Computed values

clean Co(0001), surface Co atom (bonded to 9 Co, and to Cl of the adsorbate; level with the adsorbate-free surface's top heavy atom; one of 3 alike) beside reacted MoO2Cl2 (split into ClMoO2 (on Co) and Cl (on Co)), coverage 1.19 per nm² by r2SCAN on r2SCAN+rVV10 geometries (remark: other products may be lower) -> atoms-in-molecules (AIM) charge on Co in the ground state 0.14 e, Bader charge of Co with the core hole (hole charge included) 0.01 e, ground-state local spin moment of Co 1.85 μB, μ_spin(Co) with the core hole 0.51 μB
bare CoSi2(111), ending in a Si-Co-Si trilayer, surface Co atom (bonded to 7 Si, and to Al of the adsorbate; 0.6 Å below the adsorbate-free surface's top heavy atom) beside intact adsorbed AlMe2Cl, coverage 0.91 per nm² by r2SCAN on r2SCAN+rVV10 geometries (remark: at best metastable, as a reacted form is lower) -> atoms-in-molecules (AIM) charge on Co in the ground state -1.50 e, Bader charge of Co with the core hole (hole charge included) -1.15 e